{"compound": "beta-Ga₂O₃", "space_group": "C2/m, #12", "system": "pair made of Ga-site Ca and the Ga vacancy, charge -1, spin 1/2, on the Ga site with 4 O at a mean 1.84 Å and the Ga site with 6 O at a mean 2.00 Å, about C1 symmetry, nucleus: Ga with 4 O at 1.83 to 1.85 Å, 3.96 Å from the atom with the most spin", "method": "r2SCAN on HSE06 geometries", "remark": "the isotropic part lacks core polarization; in a test radical the isotropic part was over 25% off the all-electron value", "gallium-69 contact hyperfine constant [MHz]": 6.03, "axial hyperfine coupling constant b of ⁶⁹Ga (with A∥ = a + 2b) [MHz]": 1.15}
{"compound": "GaN", "system": "pair made of Ga-site Sn and the N vacancy, charge +1, spin 1/2, about C1 symmetry, nucleus: Ga with 3 N at 1.90 to 1.93 Å, 3.24 Å from the atom with the most spin", "method": "hybrid DFT (HSE06)", "remark": "the isotropic part lacks core polarization", "gallium-69 contact hyperfine constant [MHz]": 399, "axial hyperfine coupling constant b of ⁶⁹Ga (with A∥ = a + 2b) [MHz]": 28.5}
{"compound": "GaAs", "system": "pair made of As on the Ga site and Ga-site B, charge +1, spin 1/2, about Cs symmetry, nucleus: Ga with 4 As at 2.45 to 2.46 Å, 10.52 Å from the atom with the most spin", "method": "PBEsol on HSE06 geometries", "remark": "the isotropic part lacks core polarization", "gallium-69 contact hyperfine constant [MHz]": 55.0, "axial hyperfine coupling constant b of ⁶⁹Ga (with A∥ = a + 2b) [MHz]": 1.98}